Simulation summary

1. gaseous SiF2I, name: difluoroiodosilyl radical: binary-encounter-Bethe (BEB) theory on Hartree-Fock orbitals with an ωB97M-V threshold (remark: this method missed its lab check) total electron ionization (EI) cross-section maximum 8.94 Å²
2. an N dangling bond (backed by two Si) with added F near the interface of Si3N4 on Si(001), 4.1 Å into the amorphous Si3N4 from interface 2: r2SCAN meta-GGA (remark: one site in one model; the site was built around H, so may be tight; a lower structure may be missing; not checked against measurements) F dissociation energy to an interstitial site 4.5 Å into a-Si3N4, EF at the Si VBM (positive if bound) -1.96 eV, E_bind(F) referenced to F interstitial 4.5 Å deep in a-Si3N4, EF = (EV + EC)/2 of Si, positive for binding -2.71 eV, F binding energy (positive if bound) relative to interstitial F 4.5 Å into amorphous Si3N4, Fermi level at the CBM of Si -3.47 eV